amorphous-phase Ga2O3, Ga atom (with a share of the trapped electrons; neighbours O at 1.89, 1.96, 1.97 and 2.17 Å; nearest metal Ga at 2.78 Å; 1.66 Å from the defect) at an O vacancy (charge 0; the missing O was bonded to 3 Ga; nearest metals Ga at 1.4 Å, Ga at 1.7 Å, Ga at 2.5 Å, Ga at 3.3 Å and Ga at 3.4 Å) by LAK on r2SCAN geometries (remark: such values missed their lab check; a learned potential made the glass) -> nuclear quadrupole coupling constant C_Q of ⁷¹Ga -12.3 MHz, EFG asymmetry parameter η 0.70
BN [F-43m], interstitial Mg, neutral by PBEsol (remark: from a small supercell, whose images affect the defect strongly) -> minimum principal value of the onsite force-constant tensor Φii of the magnesium atom 28.7 eV/Å², intermediate principal value of the onsite force-constant tensor Φii of the magnesium atom 29.2 eV/Å², Mg self-force constant along the stiffest principal axis 60.7 eV/Å²
H2O adsorbed on the ZrAl3(110) surface, D0₂₃ structure, Al-terminated by detailed balance with unit sticking on r2SCAN+rVV10//rev-vdW-DF2 (remark: the same calculation in rev-vdW-DF2 missed its lab check on binding energies) -> log10 of the desorption rate constant in s⁻¹ at 200 °C 8.6, log10 of the desorption rate constant in s⁻¹ at 300 °C 9.7, log10 of the desorption rate constant in s⁻¹ at 400 °C 10.4
dissociation of adsorbed CH3Br into adsorbed CH3 and Br on Mo/N-terminated β-Mo2N(001) by harmonic transition-state theory on optB88-vdW//rev-vdW-DF2 (remark: the same calculation in rev-vdW-DF2 missed its lab check on barriers; a structure isn't fully relaxed) -> log10(kf/s⁻¹) at 200 °C 10.8, log10(kf/s⁻¹) at 300 °C 11.3, log10(kf/s⁻¹) at 400 °C 11.6, log₁₀(k_−1/s⁻¹), reverse step, per site with θ = 1 for each reacting adsorbate, T = 300 °C -5.9, log10 of the reaction probability per incident gas molecule at 300 °C 0.0
OsAl [Pm-3m, #221], freestanding 1.48 nm thick membrane with (110) surface orientation, made, 7-layer slab at 300 K, current in the [001] direction by PBEsol on rescaled r2SCAN geometries (remark: not checked against measurements) -> ballistic conductance divided by width (Gb/W) 22.6 G₀/nm, Sharvin conductance per unit cross section GSh/A 1.18 ×10¹⁵ S/m², ballistic conductance per unit area relative to bulk 0.933, electrical conductivity normalized to the bulk value for the same constant relaxation time 0.702
amorphous oxide with a metal composition of In:Ga:Zn = 10:1:1, O atom (neighbours Zn at 1.90 Å (which has 5 O), In at 2.13 Å (5 O), In at 2.14 Å (6 O)), defect-free, melt-quenched sample 5, broadened by 1 eV, energy scale aligned to the experimental peak of ZnO by r2SCAN with half a core hole (remark: not checked against measurements; a learned potential made the glass) -> oxygen K-edge photoabsorption cross section at peak 1 of 4 0.94 Mb, O K-edge XAS peak cross-section (peak 2 of 4) 0.95 Mb, photoabsorption cross-section σ at the 3rd of 4 O K-edge peaks 0.81 Mb, O K-edge XAS intensity at the top of peak 4 of 4 (as a cross section) 0.50 Mb
gaseous MoEtCl, name: chloro(ethyl)molybdenum by G0W0@ωB97X-D3(BJ)//ωB97X-D3(BJ) (remark: not checked against measurements) -> binding energy of occupied level 13, counted from the highest, with levels of like energy grouped 20.6 eV, binding energy of occupied level 14, counted from the highest, with levels of like energy grouped 23.3 eV, binding energy of occupied level 15, counted from the highest, with levels of like energy grouped 24.9 eV
diamond (C), substitutional indium impurity (InC), net magnetization 2 μB (q = +1), 1 μB (q = 0) by r2SCAN (remark: such values missed their lab check) -> reorganisation energy λ for q = +1, starting at the q = 0 equilibrium geometry 0.10 eV, SHR in charge state +1, from the geometry of charge state 0 1.3, 1D effective phonon energy ħΩ, charge +1, +1/0 CCD 76 meV, reorganisation energy λ for q = 0, starting at the q = +1 equilibrium geometry 0.10 eV, SHR in charge state 0, from the geometry of charge state +1 1.3, 1D effective phonon energy ħΩ, charge 0, +1/0 CCD 78 meV
gaseous ZnMe2(NMe3), name: dimethyl(trimethylamine)zinc by G0W0@ωB97X-D3(BJ)//ωB97X-D3(BJ) (remark: not checked against measurements) -> binding energy of occupied level 14, counted from the highest, with levels of like energy grouped 20.4 eV, binding energy of occupied level 15, counted from the highest, with levels of like energy grouped 20.9 eV, binding energy of occupied level 16, counted from the highest, with levels of like energy grouped 23.5 eV, binding energy of occupied level 17, counted from the highest, with levels of like energy grouped 29.4 eV
intermediate of the gas-phase ligand exchange Rh(EtCp)(chd) + AlCl3 → Rh(chd)Cl + Al(EtCp)Cl2, singlet, with both the old and the new bonds; chd: 1,3-cyclohexadiene by ωB97M-V//ωB97X-D3(BJ) (remark: not checked against measurements) -> relative enthalpy at 298 K (vs. separated reactants) -42.8 kJ/mol
L12 Al3Sc Σ5 (310)[001] symmetric tilt boundary with Ta replacing Al, solute concentration per unit boundary area: 0.95 nm⁻² by PBEsol + Landauer transport (remark: the same calculation in r2SCAN missed its lab check on pure metals' clean boundaries; may not be converged) -> RA_doped − RA_clean 0.12 fΩ m², resistance–area product (RA) 1.88 fΩ m², mean electron reflectivity 52.2 %, Landauer conductance per unit area 0.2777 ×10¹⁵ S/m²
Li-B codoped zincblende ZnO with 8.33% and 8.33% of the cations replaced, respectively, stress-free, Zn40Li4B4O48 SQS supercell, one configuration by HSE06 on r2SCAN+rVV10 geometries (remark: not checked against measurements) -> relative energy (wurtzite phase = 0) -6.0 meV per formula unit